rutile (titania), vanadium-on-titanium substitution, growth conditions giving the lowest defect formation energy by r2SCAN with HSE06 band edges → formation energy with the Fermi level at midgap -0.01 eV
ScNiRhAu (Pmmm) by r2SCAN + SOC → MAE/V 0.093 MJ/m³, E_MCA 0.035 meV per magnetic atom
CoIr₆Zn (C2/m) by r2SCAN + SOC → Co orbital moment for magnetization along the b axis 0.051 Bohr magnetons, orbital contribution to the Co magnetic moment with spins oriented along [1 0 0.52] 0.048 Bohr magnetons
Fe₃Ni₅ (Cmmm) by r2SCAN + SOC → MAE/V 0.049 MJ/m³, E_MCA 0.0034 meV per magnetic atom, anisotropy field B_a 0.074 T, magnetic hardness parameter κ 0.15, BH_max limit 93 kJ/m³
CeHTe (P6₃/mmc) by r²SCAN → calculated direct gap E_g^dir 0.62 eV, calculated fundamental gap including spin–orbit effects 0.56 eV
monolayer lead iodide on a 1T-TaSe₂ electrode by r2SCAN+rVV10 → change in vacuum level upon adsorption of the 2D material -0.082 eV
Ti₂CrAl (P4/mmm) by r²SCAN → critical temperature for antiferromagnetic order 459 K, largest spin-wave velocity 46 km s⁻¹
modderite (cobalt monoarsenide) by r²SCAN → T_Curie 57 K